Computed values

| crystal | symmetry | system | method | remark | result |
|---|---|---|---|---|---|
| trigonal RbKCd2P2 | P-3m1, trigonal | - | r2SCAN+rVV10 | - | u_rms of Rb along c at 298 K 0.129 angstrom; rms displacement of Rb perpendicular to c at 298 K 0.145 angstrom; u_rms of K along c at 298 K 0.129 angstrom; rms displacement of K perpendicular to c at 298 K 0.142 angstrom; u_rms of Cd along c at 298 K 0.125 angstrom; rms displacement of Cd perpendicular to c at 298 K 0.106 angstrom |
| OsSbSe | P21/c | electrons | HSE06 + spin-orbit coupling | - | peak τ-scaled power factor σS²/τ at 300 K 29 ×10¹⁰ W/(m K² s); peak τ-scaled power factor σS²/τ at 600 K 44 ×10¹⁰ W/(m K² s); peak τ-scaled power factor σS²/τ at 900 K 50 ×10¹⁰ W/(m K² s) |
| monoclinic Sr2PtRuO6 | C2/m, monoclinic | - | r²SCAN | - | lattice vibrational free energy at 50 K 59 meV/atom; lattice vibrational free energy at 100 K 57 meV/atom; lattice vibrational free energy at 200 K 46 meV/atom; lattice vibrational free energy at 298 K 26 meV/atom; lattice vibrational free energy at 600 K -70 meV/atom; lattice vibrational free energy at 1000 K -255 meV/atom |
| hexagonal potassium trichloronickelate(II) | P63cm, hexagonal | - | r2SCAN+U | without LO-TO splitting | highest phonon wavenumber at q = 0 (without LO–TO splitting) 290 cm-1 |
| Heusler Ru2TiSn | Fm-3m | holes | r2SCAN + spin-orbit coupling | The undoped crystal's own electrons and holes change the coefficient by 10 μV/K or more up to 10¹⁹ per cm³ at 300 K, up to 10¹⁹ at 600 K and up to 10²⁰ at 900 K, and the second set's often at heavier doping and lower temperature too. Those values hang on the gap, and on giving electrons and holes the same relaxation time. HSE06 gives these bands a gap of 0.66 eV | Seebeck coefficient (1e+18 cm⁻³ doping, 600 K) 91 μV K⁻¹; Seebeck coefficient (1e+19 cm⁻³ doping, 600 K) 106 μV K⁻¹; Seebeck coefficient (1e+20 cm⁻³ doping, 600 K) 112 μV K⁻¹ |
| cubic IrPS | P213, cubic | at 600 K | r²SCAN | - | ω at 50% κph accumulation 91 cm-1; ω at 90% κph accumulation 143 cm-1 |
| monoclinic CsNa2Be6(BO3)5 | C2, monoclinic | p-type conduction | HSE06 + spin-orbit coupling | The holes are so heavy that they may hop rather than move in bands, which the calculation assumes | Seebeck coefficient (1e+18 cm⁻³ doping, 300 K) 730 μV K⁻¹; Seebeck coefficient (1e+19 cm⁻³ doping, 300 K) 532 μV K⁻¹; Seebeck coefficient (1e+20 cm⁻³ doping, 300 K) 335 μV K⁻¹; Seebeck coefficient (1e+21 cm⁻³ doping, 300 K) 150 μV K⁻¹ |
| tetragonal Ti4MoIr3 | I4/mmm, tetragonal | - | PBEsol + spin-orbit coupling | - | electron-phonon coupling parameter λep 0.44; relative contribution of the three lowest phonon branches to λ 35 %; superconducting transition temperature 0.49 K; anisotropic superconducting transition temperature 0.60 K; McMillan Tc 0.59 K; Allen-Dynes superconducting critical temperature 0.60 K |